Simulation summary

Within GGA-PBEsol, interstitial Fe diffusion in wurtzite ZnO (P6_3mc) (path: the lowest for long-range travel within one plane, charge +2) (remark: a rival form or path lies close; the supercell may bias an open shell's anisotropy; not checked against measurements) is found to have a slope of the migration barrier with tensile biaxial strain in the (001) plane of 1 meV/%, a slope of the migration barrier with tensile strain under uniaxial stress along [100] (minimum over orientations) of -7 meV/% and a slope of the migration barrier with tensile strain under uniaxial stress along [100] (maximum over orientations) of 4 meV/%. Interstitial Co diffusion in rutile SnO2 (path: the lowest for long-range travel along one line, charge +3) was studied in GGA-PBEsol (remark: a change of spin could lower the barrier; the supercell may bias an open shell's anisotropy; not checked against measurements), where its slope of the migration barrier with tensile biaxial strain in the (001) plane equals -64 meV/% and its slope of the migration barrier with tensile strain under uniaxial stress along [100] equals -12 meV/%.